Simulation summary

Crystal & Symmetry & System & Functional & Computed energy gap [eV] \\
\hline
Na2H6PtO6 & P-3 & 2D form, number of layers: 1 & vdW-DF-cx & 3.06 \\
GaAl4P2As3 & Imm2 & - & DFT-HSE06 & 2.11 \\
Hf2CSe & P63/mmc & - & r2SCAN+SOC & 0.00 \\
Ti2PtAl3 & P63/mmc & - & WC & 0.00 \\
NbTeSe & Cm & - & rVV10 & 0.00 \\
Ba3SrSn2O8 & Amm2 & - & DFT-PBEsol & 2.79 \\
Zr2InN & P63/mmc & - & DFT-HSE06 & 0.00 \\
Ba2PbZr3O9 & C2 & - & DFT-HSE06 & 4.77 \\
HfTa2NbC4 & R3m & (11-20) surface, 6.3 Å film & DFT-r2SCAN & 0.00 \\
CoI3 & R-3 & 2D form, N = 3 layers & TM & 0.92 \\
Ta5Co & C2/m & (100) face, 9.6 Å slab & HSE12s & 0.00 \\
AlBiSe & P21/m & sheet, 2 layers & DFT-r2SCAN & 1.09 \\